Computed values

InGaZnO4 [P2/m], Si on Ga's site next to Zn on Ga's site, with its cations ordered, net spin 1 μB at charge +1 and 0 μB at charge 0
functional: hybrid DFT (HSE06)
remark: such values missed their lab check
effective phonon frequency ħΩ for charge state +1 in the +1/0 configuration coordinate diagram: 24 meV
structural relaxation energy of the q = 0 state from the atomic positions of the q = +1 state: 1.12 eV
Huang-Rhys parameter for charge state 0, from the relaxed geometry of charge state +1: 31
effective phonon frequency ħΩ for charge state 0 in the +1/0 configuration coordinate diagram: 31 meV
emission FWHM at 0 K for electron capture in charge state +1: 0.51 eV

monoclinic hafnium dioxide, pair made of the H interstitial and Mg substituting for Hf (H_i–Mg_Hf), net spin 0 μB at charge +1 and 1 μB at charge 0
functional: hybrid DFT (HSE06)
remark: one charge is never the lowest (negative U); one vibration describes it poorly; such values missed their lab check
effective phonon frequency ħΩ for charge state +1 in the +1/0 configuration coordinate diagram: 78 meV
effective phonon frequency ħΩ for charge state 0 in the +1/0 configuration coordinate diagram: 29 meV

anatase titania, N substituting for O (NO), net spin 2 μB at charge +3 and 1 μB at charge +2, in a metastable form at charge +3
functional: DFT (r2SCAN)
remark: one charge is never the lowest (negative U); a lower electronic state was found; one vibration describes it poorly; such values missed their lab check
effective phonon frequency ħΩ for charge state +3 in the +3/+2 configuration coordinate diagram: 24 meV
Huang-Rhys parameter for charge state +2, from the relaxed geometry of charge state +3: 45
effective phonon frequency ħΩ for charge state +2 in the +3/+2 configuration coordinate diagram: 28 meV

wurtzite gallium(III) nitride [P63mc], pair made of Si substituting for Ga and Ca substituting for Ga (SiGa–CaGa), net spin 1 μB at charge +1 and 0 μB at charge 0
functional: hybrid DFT (HSE06)
remark: such values missed their lab check
effective phonon frequency ħΩ for charge state +1 in the +1/0 configuration coordinate diagram: 31 meV
structural relaxation energy of the q = 0 state from the atomic positions of the q = +1 state: 0.64 eV
Huang-Rhys parameter for charge state 0, from the relaxed geometry of charge state +1: 16
effective phonon frequency ħΩ for charge state 0 in the +1/0 configuration coordinate diagram: 35 meV
emission FWHM at 0 K for electron capture in charge state +1: 0.41 eV

ordered Hf0.5Zr0.5O2 [Pc], Y substituting for Zr (YZr), net spin 2 μB at charge +1 and 1 μB at charge 0
functional: DFT (r2SCAN)
remark: the same atoms are lower as another defect; one charge would lose its carrier to a band; such values missed their lab check
effective phonon frequency ħΩ for charge state +1 in the +1/0 configuration coordinate diagram: 23 meV
structural relaxation energy of the q = 0 state from the atomic positions of the q = +1 state: 0.80 eV
Huang-Rhys parameter for charge state 0, from the relaxed geometry of charge state +1: 19
effective phonon frequency ħΩ for charge state 0 in the +1/0 configuration coordinate diagram: 32 meV
emission FWHM at 0 K for electron capture in charge state +1: 0.43 eV

α-aluminium oxide, C substituting for Al (CAl), net spin 2 μB at charge +3 and 1 μB at charge +2
functional: DFT (r2SCAN)
remark: one charge would lose its carrier to a band; such values missed their lab check
effective phonon frequency ħΩ for charge state +3 in the +3/+2 configuration coordinate diagram: 43 meV
structural relaxation energy of the q = +2 state from the atomic positions of the q = +3 state: 0.76 eV
Huang-Rhys parameter for charge state +2, from the relaxed geometry of charge state +3: 11
effective phonon frequency ħΩ for charge state +2 in the +3/+2 configuration coordinate diagram: 51 meV
emission FWHM at 0 K for electron capture in charge state +3: 0.57 eV

zinc-blende cadmium(II) telluride [F-43m], Tc substituting for Cd (TcCd), net spin 4 μB at charge +1 and 5 μB at charge 0
functional: HISS
remark: the spin is unsure; such values missed their lab check
effective phonon frequency ħΩ for charge state +1 in the +1/0 configuration coordinate diagram: 7 meV
structural relaxation energy of the q = 0 state from the atomic positions of the q = +1 state: 0.31 eV
Huang-Rhys parameter for charge state 0, from the relaxed geometry of charge state +1: 34
effective phonon frequency ħΩ for charge state 0 in the +1/0 configuration coordinate diagram: 8 meV
emission FWHM at 0 K for electron capture in charge state +1: 0.14 eV